Measurements on PbTiO3 (P4mm) find an electronic permittivity of 6.25 and a refractive index of 2.75 (tetragonal, at 589 nm). When tetragonal PbTiO3 [P4mm] is calculated with DFT-PBEsol, the softest optical mode frequency at q = 0 (negative if unstable) is 89.32 1/cm, the orientationally averaged electronic relative permittivity εr,∞ is 7.189, the n_avg (long-wavelength limit, mean over directions) is 2.681 and the birefringence (ne − no) is -0.109.
When tetragonal aluminum indium gallium arsenide (AlIn2GaAs4) [P-42m, No. 111] (+1.6% axial strain in the [001] direction) is calculated with DFT (r2SCAN), the softest optical mode frequency at q = 0 (negative if unstable) is 56.90 1/cm.
When tetragonal hafnium oxide is calculated with DFT-PBE, the softest optical mode frequency at q = 0 (negative if unstable) is -42.98 1/cm.
When monoclinic SiGe [Cm, No. 8] (pressure: 0.5 GPa) is calculated with GFN1-xTB (tight binding), the softest optical mode frequency at q = 0 (negative if unstable) is 75.75 1/cm.
When hexagonal ruthenium tin silicide (Ru2SnSi) [P-6m2, No. 187] is calculated with PET-OMat-S (machine-learned potential), the softest optical mode frequency at q = 0 (negative if unstable) is -158.7 1/cm.
When hexagonal Ca2SSe [P-6m2, No. 187] is calculated with PET-MAD-S 1.6 (machine-learned potential), the softest optical mode frequency at q = 0 (negative if unstable) is 106.6 1/cm.
When rhombohedral Au-Cu-Sn compound AuCuSn2 [R-3, No. 148] is calculated with PET-MAD-S 1.6 (machine-learned potential), the softest optical mode frequency at q = 0 (negative if unstable) is 47.72 1/cm.
When trigonal Ta-V-Mo compound TaVMo [P3m1, No. 156] is calculated with MACE-MPA-0 (machine-learned potential), the softest optical mode frequency at q = 0 (negative if unstable) is 150.8 1/cm.
When RuFe3Si4 [R3] (+0.5% biaxial strain in the (0001) plane) is calculated with DFT-PBEsol, the softest optical mode frequency at q = 0 (negative if unstable) is 187.2 1/cm.
When antifluorite lithium sulfide [Fm-3m, No. 225] (ε_biax = +3.6% in the (110) plane) is calculated with DFT (LDA), the softest optical mode frequency at q = 0 (negative if unstable) is 290.9 1/cm and the orientationally averaged electronic relative permittivity εr,∞ is 3.979.
We ran DFT (r2SCAN) on orthorhombic indium gallium arsenide (In2GaAs3) [Imm2, No. 44] (lattice fixed to that of In2GaSb3) and found that its softest optical mode frequency at q = 0 (negative if unstable) is 60.20 1/cm.
When tetragonal Sn-Al compound Sn2Al5 [I4/mmm, No. 139] is calculated with SevenNet-l3i5 (machine-learned potential), the softest optical mode frequency at q = 0 (negative if unstable) is -39.06 1/cm.
We ran MACE-MPA-0 (machine-learned potential) on orthorhombic barium lead zirconium oxide (BaPbZr2O6) [Pmm2, No. 25] and found that its softest optical mode frequency at q = 0 (negative if unstable) is 40.98 1/cm.
We ran PET-OMAD-S (machine-learned potential) on tetragonal platinum gallium antimonide (Pt6GaSb) [P4/mmm, No. 123] and found that its softest optical mode frequency at q = 0 (negative if unstable) is 58.48 1/cm.
We ran DFT-PBEsol on rhombohedral Ge5Si9 [R3m, No. 160] and found that its softest optical mode frequency at q = 0 (negative if unstable) is 46.06 1/cm.
We ran DFT (r2SCAN) on tetragonal NbHfCN [P4/mmm, No. 123] and found that its softest optical mode frequency at q = 0 (negative if unstable) is 171.3 1/cm.